Relaxed structures from a DFT study of the reaction O-SiH(NMe2)2* + glycol → O-SiH(NMe2)(OCH2CH2OH)* + HNMe2 (co-reactant's ligand exchange; following O-H* + SiH(NMe2)3 → O-SiH(NMe2)2* + HNMe2; the grafted Si is bonded to one O of the surface) on α-cristobalite SiO2(101) with 4.9 single silanols per nm²

They can include metastable forms, forms that only their symmetry keeps from distorting, and reference structures, such as a clean host or a free molecule. Many lattices were held, and may come from another functional. Learned potentials proposed many of the starting structures, and made any amorphous part.

A slab (6 C, 34 H, 2 N, 66 O and 33 Si atoms), relaxed in r2SCAN+rVV10 with the first 40 atoms held:
141
Lattice="12.8567 0 0 -2.0524 12.6918 0 0 0 25" pbc="T T F"
H 7.08 2.814 6
H 3.353 5.987 6
H -0.375 9.16 6
H 8.755 12.333 6
H 1.73 0.184 6.474
H 10.859 3.357 6.474
H 7.132 6.53 6.474
H 3.405 9.703 6.474
O 5.86 1.102 7.332
O 2.133 4.275 7.332
O 11.262 7.448 7.332
O 7.535 10.621 7.332
Si 6.589 2.542 7.355
Si 2.862 5.715 7.355
Si -0.866 8.888 7.355
Si 8.264 12.061 7.355
Si 2.254 0.294 7.843
O 9.266 0.518 7.774
Si 11.383 3.467 7.843
O 5.539 3.691 7.774
Si 7.656 6.64 7.843
O 1.812 6.864 7.774
Si 3.929 9.813 7.843
O 10.942 10.037 7.774
O 0 2.816 7.898
O 9.129 5.989 7.898
O 5.402 9.162 7.898
O 1.675 12.335 7.898
Si 5.232 0.017 8.345
O 2.383 1.84 8.29
Si 1.505 3.19 8.345
O 11.512 5.013 8.29
Si 10.634 6.363 8.345
O 7.785 8.186 8.29
Si 6.907 9.536 8.345
O 4.058 11.358 8.29
O 7.806 2.577 8.414
O 4.078 5.75 8.414
O 0.351 8.923 8.414
O 9.48 12.096 8.414
Si 9.107 1.723 8.84
Si 5.381 4.893 8.849
Si 10.773 11.238 8.85
O 10.41 2.675 8.866
O 6.68 5.852 8.864
Si 1.651 8.065 8.86
O 2.954 9.021 8.866
O -0.772 12.185 8.87
O 5.238 0.616 9.849
O 1.555 3.807 9.835
O 10.682 7.02 9.817
O 6.921 10.172 9.829
O 8.898 1.144 10.328
O 5.224 4.292 10.338
O 10.505 10.666 10.335
O 1.469 7.502 10.366
O 9.253 5.32 11.195
Si 4.625 0.397 11.326
O 0.169 2.116 11.287
Si 0.931 3.543 11.297
Si 10.024 6.742 11.256
O 5.476 8.536 11.287
Si 6.281 9.938 11.289
O 1.798 11.67 11.382
O -0.117 4.734 11.616
O 8.985 7.924 11.613
O 5.287 11.159 11.645
O 3.627 1.611 11.687
Si 9.473 1.353 11.823
Si 11.06 10.809 11.846
Si 5.735 4.529 11.858
Si 1.953 7.676 11.906
O -0.331 10.141 11.911
O 10.926 0.686 11.978
O 7.206 3.905 12.11
O 3.429 7.062 12.121
O 9.617 2.916 12.211
O 5.848 6.102 12.192
Si 8.756 4.278 12.336
O 2.044 9.232 12.341
O -1.631 12.355 12.294
O 5.813 0.431 12.431
Si 12.452 1.056 12.376
O 2.095 3.6 12.418
O 11.183 6.737 12.385
Si 4.973 7.447 12.385
O 7.463 9.941 12.394
Si 1.148 10.577 12.389
Si -0.357 5.865 12.748
O 8.432 0.621 12.815
Si 3.429 2.769 12.813
O 4.701 3.772 12.832
O 0.913 6.86 12.846
Si 8.762 9.051 12.756
O 10.053 10.022 12.842
Si 5.116 12.307 12.768
O 8.99 4.951 13.807
O -0.274 1.704 13.853
O 5.155 8.033 13.888
O 0.992 11.166 13.891
H 9.911 4.941 14.114
O -0.725 5.137 14.164
H 6.065 8.187 14.178
O 8.408 8.328 14.174
O 4.97 11.654 14.237
O 3.183 2.167 14.287
H -0.341 4.262 14.307
H 8.72 7.422 14.286
H 1.668 11.655 14.41
H 0.238 1.139 14.488
H 3.755 1.49 14.684
H -0.332 12.227 14.734
H 7.278 2.46 14.804
H 9.703 1.88 14.935
O -0.929 12.675 15.363
H 3.759 9.888 15.553
Si 5.643 11.974 15.699
C 7.173 1.979 15.788
O 2.082 12.666 15.756
H 10.201 0.505 15.932
C 9.511 1.35 15.877
H 6.147 1.611 15.876
H 6.844 11.134 15.898
N 8.131 0.897 15.963
H 2.962 12.312 16.111
H 2.098 1.538 16.33
C 1.865 0.477 16.478
H 7.321 2.751 16.553
C 3.886 10.128 16.61
H 9.741 2.037 16.702
H 0.868 11.328 16.792
N 4.334 11.522 16.772
C 1.083 12.405 16.757
H 4.605 9.416 17.04
H 2.927 9.984 17.12
H 1.215 0.381 17.355
H 3.515 0.028 17.737
C 4.506 11.86 18.187
H 6.857 0.212 18.288
H 5.266 11.231 18.674
H 3.562 11.708 18.721

A slab (4 C, 28 H, 2 N, 64 O and 33 Si atoms), relaxed in r2SCAN+rVV10 with the first 40 atoms held:
131
Lattice="12.8567 0 0 -2.0524 12.6918 0 0 0 25" pbc="T T F"
H 7.08 2.814 6
H 3.353 5.987 6
H -0.375 9.16 6
H 8.755 12.333 6
H 1.73 0.184 6.474
H 10.859 3.357 6.474
H 7.132 6.53 6.474
H 3.405 9.703 6.474
O 5.86 1.102 7.332
O 2.133 4.275 7.332
O 11.262 7.448 7.332
O 7.535 10.621 7.332
Si 6.589 2.542 7.355
Si 2.862 5.715 7.355
Si -0.866 8.888 7.355
Si 8.264 12.061 7.355
Si 2.254 0.294 7.843
O 9.266 0.518 7.774
Si 11.383 3.467 7.843
O 5.539 3.691 7.774
Si 7.656 6.64 7.843
O 1.812 6.864 7.774
Si 3.929 9.813 7.843
O 10.942 10.037 7.774
O 0 2.816 7.898
O 9.129 5.989 7.898
O 5.402 9.162 7.898
O 1.675 12.335 7.898
Si 5.232 0.017 8.345
O 2.383 1.84 8.29
Si 1.505 3.19 8.345
O 11.512 5.013 8.29
Si 10.634 6.363 8.345
O 7.785 8.186 8.29
Si 6.907 9.536 8.345
O 4.058 11.358 8.29
O 7.806 2.577 8.414
O 4.078 5.75 8.414
O 0.351 8.923 8.414
O 9.48 12.096 8.414
Si 9.107 1.722 8.849
O 10.409 2.677 8.865
Si 5.376 4.888 8.857
O 6.679 5.846 8.867
Si 1.651 8.069 8.863
O 2.959 9.017 8.864
Si 10.777 11.239 8.852
O -0.774 12.191 8.866
O 5.28 0.651 9.824
O 1.532 3.838 9.82
O 10.655 7.005 9.824
O 6.918 10.154 9.833
O 8.924 1.156 10.349
O 5.179 4.289 10.347
O 10.547 10.677 10.348
O 1.456 7.561 10.389
Si 4.588 0.381 11.25
O 0.059 2.175 11.22
O 9.141 5.375 11.225
O 1.76 11.652 11.201
Si 0.853 3.589 11.256
Si 9.96 6.775 11.256
O 5.461 8.533 11.321
Si 6.253 9.946 11.285
O 3.552 1.589 11.543
O -0.155 4.806 11.588
O 8.963 7.999 11.584
O 5.26 11.186 11.576
Si 9.39 1.398 11.88
Si 5.626 4.498 11.891
Si 1.898 7.756 11.941
Si 11.044 10.882 11.876
O -0.342 10.262 12.06
O 10.853 0.778 12.152
O 9.514 2.968 12.242
O 7.109 3.917 12.161
O 5.711 6.067 12.246
O 3.364 7.133 12.187
O -1.688 12.449 12.263
O 5.728 0.408 12.401
Si 12.404 1.144 12.371
O 2.012 3.583 12.385
Si 8.652 4.328 12.369
O 11.111 6.764 12.393
Si 4.922 7.465 12.426
O 1.999 9.305 12.407
O 7.425 9.985 12.399
Si 1.177 10.703 12.393
Si 3.317 2.681 12.717
Si -0.412 5.915 12.743
Si 8.735 9.107 12.748
Si 5.04 12.288 12.739
O 8.319 0.649 12.827
O 4.59 3.678 12.837
O 10.011 10.098 12.845
O 0.836 6.935 12.854
O -0.209 1.85 13.825
O 8.887 5.014 13.834
O 1.267 11.556 13.765
O 5.144 8.048 13.923
H 3.096 0.908 14.043
H 0.706 1.818 14.144
O 2.972 1.874 14.094
O -0.758 5.164 14.149
O 4.887 11.521 14.142
H 9.802 4.993 14.151
H 6.054 8.239 14.191
O 8.391 8.367 14.158
H -0.436 4.26 14.256
H 8.705 7.462 14.274
H 1.977 11.431 14.493
H 5.329 1.402 14.865
H 6.812 2.362 14.944
H 3.411 9.315 15.048
C 6.101 1.772 15.541
H 1.732 9.436 15.605
Si 4.529 11.76 15.719
C 2.764 9.731 15.824
N 2.866 11.203 15.846
N 6.762 0.673 16.225
H 5.617 2.449 16.258
H 5.424 10.914 16.535
H 8.587 1.685 16.574
H 0.983 11.487 16.729
H 3.049 9.292 16.789
H 4.147 0.17 16.893
C 2.026 11.773 16.904
C 7.823 1.107 17.114
H 8.311 0.248 17.578
H 7.423 1.745 17.913
H 2.314 11.415 17.902

A slab (4 C, 27 H, 1 N, 66 O and 33 Si atoms), relaxed in r2SCAN+rVV10 with the first 40 atoms held:
131
Lattice="12.8567 0 0 -2.0524 12.6918 0 0 0 25" pbc="T T F"
H 7.08 2.814 6
H 3.353 5.987 6
H -0.375 9.16 6
H 8.755 12.333 6
H 1.73 0.184 6.474
H 10.859 3.357 6.474
H 7.132 6.53 6.474
H 3.405 9.703 6.474
O 5.86 1.102 7.332
O 2.133 4.275 7.332
O 11.262 7.448 7.332
O 7.535 10.621 7.332
Si 6.589 2.542 7.355
Si 2.862 5.715 7.355
Si -0.866 8.888 7.355
Si 8.264 12.061 7.355
Si 2.254 0.295 7.843
O 9.267 0.518 7.774
Si 11.383 3.467 7.843
O 5.539 3.691 7.774
Si 7.656 6.64 7.843
O 1.812 6.864 7.774
Si 3.929 9.813 7.843
O 10.941 10.037 7.774
O 0 2.816 7.898
O 9.129 5.989 7.898
O 5.402 9.162 7.898
O 1.675 12.335 7.898
Si 5.232 0.017 8.345
O 2.383 1.84 8.29
Si 1.505 3.19 8.345
O 11.512 5.013 8.29
Si 10.634 6.363 8.345
O 7.785 8.186 8.29
Si 6.907 9.536 8.345
O 4.058 11.358 8.29
O 7.806 2.577 8.414
O 4.078 5.75 8.414
O 0.351 8.923 8.414
O 9.481 12.096 8.414
Si 9.108 1.721 8.847
Si 5.379 4.89 8.846
Si 10.774 11.236 8.849
O 10.408 2.677 8.867
O 6.679 5.849 8.866
Si 1.652 8.066 8.86
O 2.956 9.021 8.865
O -0.774 12.187 8.868
O 5.253 0.654 9.827
O 1.55 3.825 9.827
O 10.687 7.016 9.816
O 6.892 10.185 9.829
O 5.198 4.27 10.327
O 10.499 10.656 10.328
O 8.934 1.144 10.351
O 1.485 7.502 10.368
O 0.155 2.113 11.237
O 9.247 5.322 11.191
Si 4.621 0.393 11.288
Si 0.911 3.546 11.278
Si 10.027 6.743 11.254
O 5.509 8.53 11.307
Si 6.298 9.942 11.31
O 1.838 11.646 11.283
O 3.594 1.588 11.645
O -0.13 4.734 11.621
O 8.993 7.927 11.605
O 5.301 11.14 11.742
Si 5.707 4.496 11.844
Si 11.091 10.807 11.827
Si 9.468 1.367 11.86
Si 1.964 7.691 11.91
O -0.292 10.168 11.86
O 10.925 0.732 12.103
O 7.189 3.89 12.082
O 3.442 7.079 12.146
O 5.83 6.065 12.175
O -1.626 12.363 12.245
O 9.588 2.929 12.251
Si 8.729 4.295 12.333
O 2.058 9.242 12.344
O 5.82 0.475 12.377
Si 12.484 1.064 12.363
O 2.069 3.578 12.408
O 11.185 6.743 12.383
Si 4.996 7.432 12.389
O 7.512 9.961 12.378
Si 1.183 10.611 12.363
Si -0.354 5.876 12.749
Si 8.798 9.059 12.749
Si 3.396 2.728 12.783
O 4.684 3.718 12.827
O 0.922 6.863 12.84
O 10.103 10.01 12.837
Si 5.074 12.326 12.813
O 8.415 0.63 12.855
O -0.153 1.734 13.833
O 8.933 4.988 13.799
O 1.096 11.304 13.8
O 5.239 7.979 13.896
H 9.839 4.951 14.141
H 0.736 1.636 14.205
O 3.093 2.085 14.239
H 6.731 2.635 14.248
O -0.725 5.168 14.172
H 6.158 8.13 14.162
O 8.425 8.341 14.164
H -0.342 4.299 14.342
H 8.76 7.446 14.299
O 4.833 11.758 14.305
H 1.791 11.198 14.532
H 3.753 1.478 14.623
H 8.441 1.41 14.695
H 3.808 9.419 14.905
C 6.991 2.578 15.311
O 8.022 1.622 15.539
H 2.199 8.99 15.504
O 5.282 0.889 15.598
H 7.309 3.577 15.641
C 3.101 9.575 15.718
Si 4.041 12.15 15.679
N 2.749 10.996 15.832
H 4.98 2.87 16.013
C 5.788 2.138 16.099
H 3.544 9.19 16.647
H 0.884 10.647 16.736
H 4.953 12.102 16.834
C 1.798 11.22 16.927
H 1.532 12.276 16.988
H 6.054 2.022 17.157
H 2.207 10.898 17.895

A slab (4 C, 27 H, 1 N, 66 O and 33 Si atoms), relaxed in r2SCAN+rVV10 with the first 40 atoms held:
131
Lattice="12.8567 0 0 -2.0524 12.6918 0 0 0 25" pbc="T T F"
H 7.08 2.814 6
H 3.353 5.987 6
H -0.375 9.16 6
H 8.755 12.333 6
H 1.73 0.184 6.474
H 10.859 3.357 6.474
H 7.132 6.53 6.474
H 3.405 9.703 6.474
O 5.86 1.102 7.332
O 2.133 4.275 7.332
O 11.262 7.448 7.332
O 7.535 10.621 7.332
Si 6.589 2.542 7.355
Si 2.862 5.715 7.355
Si -0.866 8.888 7.355
Si 8.264 12.061 7.355
Si 2.254 0.295 7.843
O 9.267 0.518 7.774
Si 11.383 3.467 7.843
O 5.539 3.691 7.774
Si 7.656 6.64 7.843
O 1.812 6.864 7.774
Si 3.929 9.813 7.843
O 10.941 10.037 7.774
O 0 2.816 7.898
O 9.129 5.989 7.898
O 5.402 9.162 7.898
O 1.675 12.335 7.898
Si 5.232 0.017 8.345
O 2.383 1.84 8.29
Si 1.505 3.19 8.345
O 11.512 5.013 8.29
Si 10.634 6.363 8.345
O 7.785 8.186 8.29
Si 6.907 9.536 8.345
O 4.058 11.358 8.29
O 7.806 2.577 8.414
O 4.078 5.75 8.414
O 0.351 8.923 8.414
O 9.481 12.096 8.414
Si 9.108 1.719 8.848
Si 5.38 4.89 8.847
Si 10.775 11.238 8.847
O 10.406 2.679 8.866
O 6.68 5.85 8.865
Si 1.652 8.066 8.86
O 2.956 9.021 8.865
O -0.773 12.187 8.868
O 5.245 0.651 9.827
O 1.55 3.828 9.826
O 10.676 7.017 9.818
O 6.885 10.19 9.827
O 8.94 1.123 10.341
O 5.212 4.271 10.33
O 10.507 10.658 10.328
O 1.482 7.504 10.369
O 0.137 2.13 11.233
O 9.229 5.349 11.219
Si 4.61 0.404 11.29
Si 0.902 3.557 11.273
Si 10.016 6.766 11.26
O 5.5 8.533 11.298
Si 6.279 9.952 11.304
O 1.821 11.659 11.299
O 3.585 1.604 11.637
O -0.135 4.753 11.607
O 8.994 7.957 11.616
O 5.27 11.14 11.735
Si 11.092 10.825 11.827
Si 9.463 1.348 11.857
Si 5.706 4.504 11.852
Si 1.963 7.693 11.91
O -0.299 10.17 11.882
O 10.926 0.723 12.106
O 7.186 3.897 12.116
O 3.439 7.081 12.147
O 9.594 2.923 12.194
O 5.83 6.074 12.175
O -1.611 12.382 12.231
Si 8.735 4.278 12.326
O 2.057 9.245 12.344
O 5.806 0.486 12.379
Si 12.48 1.074 12.359
O 2.054 3.587 12.409
O 11.179 6.761 12.386
Si 4.993 7.439 12.387
O 7.491 9.981 12.375
Si 1.18 10.612 12.373
Si -0.361 5.887 12.74
O 8.41 0.618 12.839
Si 3.386 2.74 12.78
O 4.67 3.733 12.823
O 0.917 6.87 12.843
Si 8.785 9.098 12.75
O 10.09 10.048 12.838
Si 5.067 12.337 12.803
O -0.15 1.741 13.83
O 8.986 4.914 13.821
O 1.099 11.291 13.821
O 5.235 7.998 13.889
H 9.921 4.933 14.092
H 0.743 1.65 14.193
O 3.084 2.092 14.233
O -0.752 5.169 14.156
H 6.154 8.118 14.168
O 8.405 8.405 14.176
H 6.644 2.712 14.3
H -0.347 4.312 14.34
O 4.813 11.762 14.295
H 8.866 7.595 14.419
H 1.787 11.179 14.542
H 3.759 1.507 14.626
H 3.822 9.399 14.959
C 6.956 2.616 15.348
H 7.917 4.297 15.27
H 7.783 1.884 15.385
H 2.197 8.986 15.524
O 5.272 0.887 15.574
Si 4.018 12.145 15.662
C 3.104 9.554 15.762
O 7.334 3.857 15.907
N 2.77 10.977 15.892
H 4.974 2.835 16.139
C 5.785 2.103 16.155
H 3.524 9.15 16.693
H 0.887 10.664 16.768
H 5 12.227 16.764
C 1.81 11.214 16.976
H 1.567 12.276 17.041
H 6.079 1.928 17.196
H 2.201 10.876 17.945

A slab (4 C, 27 H, 1 N, 66 O and 33 Si atoms), relaxed in r2SCAN+rVV10 with the first 40 atoms held:
131
Lattice="12.8567 0 0 -2.0524 12.6918 0 0 0 25" pbc="T T F"
H 7.08 2.814 6
H 3.353 5.987 6
H -0.375 9.16 6
H 8.755 12.333 6
H 1.73 0.184 6.474
H 10.859 3.357 6.474
H 7.132 6.53 6.474
H 3.405 9.703 6.474
O 5.86 1.102 7.332
O 2.133 4.275 7.332
O 11.262 7.448 7.332
O 7.535 10.621 7.332
Si 6.589 2.542 7.355
Si 2.862 5.715 7.355
Si -0.866 8.888 7.355
Si 8.264 12.061 7.355
Si 2.254 0.295 7.843
O 9.267 0.518 7.774
Si 11.383 3.467 7.843
O 5.539 3.691 7.774
Si 7.656 6.64 7.843
O 1.812 6.864 7.774
Si 3.929 9.813 7.843
O 10.941 10.037 7.774
O 0 2.816 7.898
O 9.129 5.989 7.898
O 5.402 9.162 7.898
O 1.675 12.335 7.898
Si 5.232 0.017 8.345
O 2.383 1.84 8.29
Si 1.505 3.19 8.345
O 11.512 5.013 8.29
Si 10.634 6.363 8.345
O 7.785 8.186 8.29
Si 6.907 9.536 8.345
O 4.058 11.358 8.29
O 7.806 2.577 8.414
O 4.078 5.75 8.414
O 0.351 8.923 8.414
O 9.481 12.096 8.414
Si 5.38 4.891 8.848
Si 10.774 11.237 8.848
Si 9.108 1.721 8.85
O 10.408 2.678 8.864
O 6.679 5.85 8.864
Si 1.652 8.066 8.854
O 2.954 9.021 8.867
O -0.774 12.187 8.868
O 5.256 0.665 9.818
O 1.551 3.814 9.835
O 10.678 7.011 9.82
O 6.884 10.185 9.828
O 5.2 4.284 10.332
O 10.513 10.65 10.328
O 8.94 1.148 10.352
O 1.477 7.486 10.357
O 9.215 5.341 11.211
O 1.746 11.711 11.236
Si 4.591 0.429 11.267
O 0.106 2.153 11.259
Si 0.903 3.563 11.287
Si 10.003 6.755 11.256
O 5.47 8.546 11.297
Si 6.263 9.958 11.301
O 3.584 1.647 11.596
O -0.099 4.793 11.612
O 8.981 7.953 11.596
O 5.261 11.156 11.711
Si 11.066 10.824 11.839
Si 9.437 1.374 11.877
Si 5.691 4.519 11.856
Si 1.953 7.722 11.887
O -0.322 10.17 11.933
O 10.898 0.743 12.133
O 7.163 3.906 12.114
O 9.568 2.943 12.246
O 5.809 6.093 12.18
O 3.414 7.096 12.169
O -1.644 12.386 12.227
O 2.057 9.286 12.266
Si 1.177 10.649 12.324
O 5.77 0.476 12.372
Si 12.455 1.082 12.376
O 2.039 3.575 12.441
Si 8.705 4.302 12.352
O 11.161 6.756 12.389
Si 4.973 7.457 12.394
O 7.468 9.967 12.379
Si -0.361 5.915 12.745
Si 8.762 9.076 12.745
O 8.368 0.636 12.836
Si 3.39 2.74 12.781
O 4.646 3.764 12.828
O 10.056 10.044 12.838
Si 5.037 12.336 12.795
O 0.883 6.959 12.857
O 1.266 11.393 13.747
O 8.912 4.997 13.816
O -0.155 1.728 13.853
O 5.205 8.022 13.898
H 0.739 1.619 14.208
O 3.143 2.038 14.216
H 9.812 4.948 14.17
O -0.687 5.21 14.178
H 6.121 8.191 14.162
O 8.399 8.346 14.156
H -0.286 4.35 14.349
H 8.714 7.442 14.277
O 4.802 11.754 14.278
H 1.308 10.832 14.542
H 3.824 1.418 14.56
H 6.821 1.831 14.588
H 0.736 8.3 14.65
H 3.023 8.613 14.665
H 5.612 2.888 15.316
O 1.062 8.927 15.309
C 6.224 1.996 15.487
C 2.423 8.589 15.581
Si 4.052 11.977 15.706
N 5.352 0.845 15.761
H 2.502 7.588 16.026
O 2.855 10.911 15.994
H 6.907 2.21 16.322
C 2.966 9.603 16.553
H 5.094 11.786 16.744
H 3.945 2.004 16.811
H 4.009 9.355 16.789
C 4.533 1.093 16.956
H 3.848 0.26 17.116
H 2.381 9.587 17.479
H 5.145 1.229 17.861

A slab (4 C, 27 H, 1 N, 66 O and 33 Si atoms), relaxed in r2SCAN+rVV10 with the first 40 atoms held:
131
Lattice="12.8567 0 0 -2.0524 12.6918 0 0 0 25" pbc="T T F"
H 7.08 2.814 6
H 3.353 5.987 6
H -0.375 9.16 6
H 8.755 12.333 6
H 1.73 0.184 6.474
H 10.859 3.357 6.474
H 7.132 6.53 6.474
H 3.405 9.703 6.474
O 5.86 1.102 7.332
O 2.133 4.275 7.332
O 11.262 7.448 7.332
O 7.535 10.621 7.332
Si 6.589 2.542 7.355
Si 2.862 5.715 7.355
Si -0.866 8.888 7.355
Si 8.264 12.061 7.355
Si 2.254 0.294 7.843
O 9.266 0.518 7.774
Si 11.383 3.467 7.843
O 5.539 3.691 7.774
Si 7.656 6.64 7.843
O 1.812 6.864 7.774
Si 3.929 9.813 7.843
O 10.942 10.037 7.774
O 0 2.816 7.898
O 9.129 5.989 7.898
O 5.402 9.162 7.898
O 1.675 12.335 7.898
Si 5.232 0.017 8.345
O 2.383 1.84 8.29
Si 1.505 3.19 8.345
O 11.512 5.013 8.29
Si 10.634 6.363 8.345
O 7.785 8.186 8.29
Si 6.907 9.536 8.345
O 4.058 11.358 8.29
O 7.806 2.577 8.414
O 4.078 5.75 8.414
O 0.351 8.923 8.414
O 9.48 12.096 8.414
Si 5.382 4.894 8.846
Si 10.776 11.239 8.848
Si 9.107 1.72 8.851
O 10.41 2.674 8.867
O 6.68 5.853 8.864
Si 1.651 8.063 8.853
O 2.952 9.023 8.868
O -0.772 12.188 8.871
O 5.218 0.648 9.835
O 1.541 3.803 9.836
O 10.691 7.022 9.815
O 6.924 10.181 9.827
O 5.227 4.292 10.335
O 1.462 7.466 10.342
O 10.525 10.668 10.337
O 8.92 1.148 10.351
O 9.309 5.292 11.2
Si 4.639 0.425 11.325
O 0.188 2.113 11.333
Si 0.938 3.548 11.308
Si 10.049 6.731 11.259
O 5.507 8.532 11.284
Si 6.308 9.934 11.297
O 1.835 11.682 11.373
O -0.114 4.732 11.64
O 8.996 7.897 11.618
O 3.617 1.61 11.73
O 5.311 11.142 11.683
Si 5.763 4.536 11.844
Si 11.097 10.792 11.843
Si 9.483 1.336 11.859
Si 1.991 7.644 11.864
O -0.285 10.143 11.901
O 10.947 0.681 12.019
O 3.464 7.015 12.05
O 7.232 3.9 12.076
O 5.898 6.106 12.178
O 2.111 9.21 12.248
O 9.623 2.895 12.263
Si 8.776 4.268 12.342
Si 1.214 10.545 12.343
O -1.599 12.336 12.311
O 5.865 0.481 12.377
Si 12.477 1.032 12.4
O 2.115 3.625 12.409
O 11.216 6.757 12.38
Si 4.992 7.433 12.363
O 7.507 9.934 12.384
Si 3.454 2.806 12.829
O 4.727 3.799 12.827
Si -0.331 5.886 12.755
O 0.955 6.862 12.834
Si 8.795 9.033 12.757
O 10.098 9.994 12.835
Si 5.114 12.304 12.785
O 8.46 0.581 12.858
O 8.978 4.969 13.805
O -0.222 1.655 13.894
O 5.102 8.008 13.873
O 1.126 11.078 13.875
H 9.887 4.948 14.142
O -0.703 5.203 14.19
H 5.983 8.217 14.207
O 8.459 8.328 14.185
O 4.846 11.652 14.24
O 3.358 2.28 14.343
H 8.71 7.401 14.277
H -0.244 4.385 14.415
H 1.909 11.394 14.381
H 0.316 1.149 14.524
H 2.746 1.564 14.617
H 0.105 12.244 14.608
H 7.378 2.561 14.682
H 5.682 2.098 14.93
O 1.917 0.226 15.286
C 6.638 2.254 15.434
O 2.753 12.264 15.61
Si 4.41 12.215 15.711
N 7.059 1.048 16.136
H 9.139 1.457 16.097
H 6.515 3.084 16.141
H 4.102 1.293 16.517
C 0.498 12.484 16.502
C 4.004 0.208 16.618
H 0.406 11.396 16.58
H 4.852 11.241 16.722
C 8.339 1.195 16.805
H 2.001 0.249 17.329
H 8.62 0.266 17.308
H 8.285 1.988 17.562
H 2.305 12.609 17.617

A slab (4 C, 27 H, 1 N, 66 O and 33 Si atoms), relaxed in r2SCAN+rVV10 with the first 40 atoms held:
131
Lattice="12.8567 0 0 -2.0524 12.6918 0 0 0 25" pbc="T T F"
H 7.08 2.814 6
H 3.353 5.987 6
H -0.375 9.16 6
H 8.755 12.333 6
H 1.73 0.184 6.474
H 10.859 3.357 6.474
H 7.132 6.53 6.474
H 3.405 9.703 6.474
O 5.86 1.102 7.332
O 2.133 4.275 7.332
O 11.262 7.448 7.332
O 7.535 10.621 7.332
Si 6.589 2.542 7.355
Si 2.862 5.715 7.355
Si -0.866 8.888 7.355
Si 8.264 12.061 7.355
Si 2.254 0.295 7.843
O 9.267 0.518 7.774
Si 11.383 3.467 7.843
O 5.539 3.691 7.774
Si 7.656 6.64 7.843
O 1.812 6.864 7.774
Si 3.929 9.813 7.843
O 10.941 10.037 7.774
O 0 2.816 7.898
O 9.129 5.989 7.898
O 5.402 9.162 7.898
O 1.675 12.335 7.898
Si 5.232 0.017 8.345
O 2.383 1.84 8.29
Si 1.505 3.19 8.345
O 11.512 5.013 8.29
Si 10.634 6.363 8.345
O 7.785 8.186 8.29
Si 6.907 9.536 8.345
O 4.058 11.358 8.29
O 7.806 2.577 8.414
O 4.078 5.75 8.414
O 0.351 8.923 8.414
O 9.481 12.096 8.414
Si 5.384 4.895 8.84
Si 10.772 11.236 8.849
Si 9.106 1.719 8.852
O 10.409 2.674 8.865
O 6.68 5.856 8.864
Si 1.651 8.064 8.856
O 2.952 9.023 8.866
O -0.772 12.184 8.87
O 5.271 0.644 9.827
O 10.687 7.025 9.812
O 6.887 10.197 9.825
O 1.538 3.766 9.86
O 5.23 4.292 10.326
O 10.489 10.66 10.329
O 8.912 1.15 10.352
O 1.48 7.472 10.351
O 9.284 5.307 11.189
Si 4.61 0.429 11.275
Si 0.91 3.527 11.329
Si 10.032 6.741 11.251
O 5.454 8.576 11.289
Si 6.27 9.972 11.299
O 1.781 11.706 11.308
O 0.117 2.12 11.359
O 3.617 1.668 11.577
O -0.093 4.753 11.649
O 8.974 7.908 11.602
O 5.281 11.181 11.72
Si 5.754 4.562 11.832
Si 11.062 10.793 11.835
Si 9.447 1.351 11.87
Si 1.968 7.689 11.883
O -0.322 10.138 11.855
O 10.892 0.67 12.064
O 7.214 3.929 12.099
O 5.869 6.135 12.148
O 3.438 7.068 12.131
O 9.607 2.915 12.247
O 2.073 9.259 12.246
Si 8.766 4.288 12.343
Si 1.158 10.592 12.316
O -1.648 12.337 12.287
O 5.769 0.494 12.403
Si 12.43 1.025 12.434
O 11.194 6.76 12.376
Si 4.982 7.468 12.376
O 7.479 9.951 12.373
O 2.071 3.554 12.471
Si 3.464 2.784 12.742
Si 8.762 9.041 12.741
O 4.695 3.823 12.798
Si -0.344 5.905 12.759
O 0.924 6.905 12.844
O 10.071 9.988 12.834
Si 5.048 12.353 12.81
O 8.379 0.644 12.86
O 8.985 4.996 13.799
O 1.03 11.163 13.813
O -0.267 1.648 13.918
O 5.189 8.027 13.886
H 9.894 4.967 14.135
O 3.404 2.059 14.204
O -0.717 5.218 14.192
H 6.104 8.182 14.16
O 8.387 8.322 14.156
H 8.691 7.412 14.27
H 1.711 11.676 14.284
O 4.757 11.752 14.277
H 4.172 1.518 14.447
H -0.287 4.383 14.408
H 0.231 1.157 14.601
H 2.256 1.207 15.133
H 3.376 8.587 15.596
O 2.59 12.517 15.554
H 2.127 9.84 15.667
O 1.64 0.774 15.757
Si 4.117 11.855 15.768
H 0.152 11.475 15.962
C 2.951 9.383 16.22
C 0.271 12.44 16.466
H 7.004 0.056 16.59
N 3.959 10.378 16.569
C 3.794 0.017 16.728
H 5.598 9.037 16.686
H 3.935 1.046 17.075
H 2.542 8.93 17.132
C 5.091 9.808 17.282
H 5.82 10.584 17.529
H 2.08 12.02 17.511
H -0.206 12.37 17.45
H 4.758 9.345 18.22
